Within B3LYP-D4/C-PCM, the aqueous wet-etch step in which water breaks the Si-Br bond of the post-halogen-etch silicon model cluster Si(SiH$_{3}$)$_{3}$-Br (4 additional explicit water molecules, pure water, associative mechanism) (remark: this method missed its lab check; rough, as its top isn't a saddle) is found to have a ΔG(lower → upper point) at T = 25 °C using the barrier-determining pair from ωB97M-V of 46.2 kJ/mol. Within r2SCAN + harmonic transition-state theory, a near-interface Ge dangling bond backed by three Ge, GeO$_{2}$ on Ge(111) (1.0 Å into the Ge from interface 1, total charge 0, reaction: Ge• + H2 → Ge-H + H) (remark: one path at one site in one model; the released atom ends up bonded, not free; may include a change elsewhere in the stack; only H's modes are counted; no tunnelling; not checked against measurements) is found to have a hydrogen-to-deuterium isotope effect on the backward reaction rate at 125 °C of 3.0 and a hydrogen-to-deuterium isotope effect on the backward reaction rate at 400 °C of 2.0. Within DFT (PBEsol), the band of the O-H stretch of hydrogen-bonded OH bonded to two Hf (the 2nd highest in wavenumber of 3 such; one mode per cell) at the reacting site before the step O-H* + (O)2HfCl2* → (O)3HfCl* + HCl (earlier: HfCl4 binds at O-H and loses Cl as HCl, then the grafted group loses Cl as HCl to another O-H; one surface proton had also moved) on hydroxylated monoclinic HfO2(001), with 7.6 bridging OH per nm² (1.1 nm² cell) (remark: not checked against measurements) is found to have an infrared intensity per cell for polarization perpendicular to the surface of 3.6 km/mol. Within ωB97M-V//ωB97X-D3(BJ), gaseous W(CO)5(SMe2)⁻ (in loosely held pieces, anion of: pentacarbonyl(dimethyl sulfide)tungsten) is found to have a ground-state multiplicity of 2. Within r2SCAN on HSE06 geometries, Nb on Si's site in beta-Si3N4 in P63/m (charge 0, spin 1/2, about Cs symmetry, nucleus: Si with 4 N at 1.69 to 1.77 Å, 2.97 Å from the atom with the most spin) (remark: the isotropic part lacks core polarization) is found to have a ²⁹Si a$_{iso}$ of -44.8 MHz and an anisotropic HF interaction constant b for ²⁹Si (defined by A∥ = a + 2b) of -1.53 MHz. An O vacancy with added N (charge +5; 0.3 Å into the amorphous HfO2 from the interface; nearest its centre are N at 0.0 Å, O at 1.2 Å and O at 1.3 Å) in a stack of amorphous InGa$_{3}$Zn$_{2}$O$_{8}$ with an amorphous HfO$_{2}$ overlayer was studied in PBEsol on HSE06 geometries (remark: atoms' shifts narrowly missed their lab check; one small model of the interface; includes a wider rearrangement of the stack; atoms move off their sites), where its defect-induced chemical shift of the oxygen 1s binding energy (initial state, one atom, lower-valued of 2 environments at 3.5 Å from the defect centre) equals 0.96 eV, its defect-induced chemical shift of the oxygen 1s binding energy (initial state, one atom, higher-valued of 2 environments at 3.5 Å from the defect centre) equals 1.04 eV, its initial-state O 1s BE with the defect minus that without it, for one atom 3.6 Å from the defect center equals 0.73 eV and its initial-state Ga 2p BE with the defect minus that without it, for one atom 3.6 Å from the defect center equals 0.58 eV. Within rev-vdW-DF2, the elementary step cyclo[C(O)CHCH$_{2}$CHCHCHCHCH]* → cyclo[CCHCH$_{2}$CHCHCHCHCH]* + O* on the Rh(100) surface (remark: this method missed its lab check) is found to have an E$_{TS}$ − E$_{IS}$, with the adsorbed reactant as initial state of 1.39 eV. Within harmonic transition-state theory on r2SCAN+rVV10//rev-vdW-DF2, the reaction Ru(acac)2* → Ru(acac)* + acac* on Al-terminated RuAl(100) precovered with 7.4 Al per nm² (1.61 nm² cell, acac: acetylacetonate) (remark: the same calculation in rev-vdW-DF2 missed its lab check on clean surfaces' barriers) is found to have a 200 °C forward rate constant, log10(k/s⁻¹) of 9.1, a 300 °C forward rate constant, log10(k/s⁻¹) of 10.0 and a 400 °C forward rate constant, log10(k/s⁻¹) of 10.6.